Computed values

Crystal & Space group & System & Functional & Result \\
\hline
lanthanum nickel sulfide La2NiS & Cmcm, #63 & - & r2SCAN meta-GGA & lattice constant a 4.020 Å; b-axis length 23.61 Å; lattice parameter c 4.187 Å \\
tetragonal calcium tungstate & - & Mg_Ca, 25% Mg & HSE06 hybrid DFT & lattice constant a 5.197 Å; lattice parameter c 11.20 Å; average distance from the dopant site to its 8 nearest neighbors 2.361 Å; volumetric strain based on volume per atom -4.234 % \\